DFT results

crystal & symmetry & method & remark & formation energy [eV/atom] & experimental value \\
\hline
orthorhombic BiSb$_3$Te$_6$ & Imm2, #44 & r2SCAN+SOC & doubtful: it includes the strain energy of another functional's geometry & 0.01 & - \\
La2IrRu2Ni & C2/m & vdW-DF-C09 & doubtful: it includes the strain energy of another functional's geometry & -0.34 & - \\
monoclinic Y$_3$NiTe & P2$_1$/m, #11 & PBEsol & - & -0.75 & - \\
Pd5Se & C2/m & HSE06 & doubtful: it includes the strain energy of another functional's geometry & -0.22 & - \\
tetragonal ScPd$_7$Ga$_2$ & I4/mmm, #139 & PET-OMAD-S (machine-learned potential) & - & -0.65 & - \\
cubic Zr$_3$InB & Pm-3m, #221 & r2SCAN+SOC & - & -0.52 & - \\
Y2InSn2 & P4/mbm & HSE06 & doubtful: it includes the strain energy of another functional's geometry & -0.67 & - \\
monoclinic Pt$_3$Si & C2/m, #12 & PET-OMat-S (machine-learned potential) & - & -0.51 & Pt3Si (phase not stated): formation enthalpy -211 kJ/mol (298 K) \\
wurtzite-stannite copper zinc germanium sulfide & Pmn2$_{1}$ & PBEsol & - & -0.49 & - \\
monoclinic ZrTi$_3$Te$_{12}$ & Cm, #8 & rVV10 & - & -0.49 & - \\
Ir8Mg5CdSi2 & Amm2 & PBEsol & - & -0.36 & - \\
orthorhombic EuZn$_2$SiGe & Cmcm, #63 & HSE06 & doubtful: it includes the strain energy of another functional's geometry & -0.36 & - \\
orthorhombic RhNi$_3$Si$_2$ & Pmc2$_1$, #26 & PBEsol & - & -0.70 & - \\
Ti2PdNi2 & P4/mbm & TM & doubtful: it includes the strain energy of another functional's geometry & -0.46 & - \\
monoclinic Al$_8$P$_5$As$_3$ & Pm, #6 & r²SCAN & - & -0.70 & - \\
triclinic ZrTiTa$_2$Sn$_2$Te$_{12}$ & P1, #1 & r2SCAN+rVV10 & doubtful: it includes the strain energy of another functional's geometry & -0.47 & - \\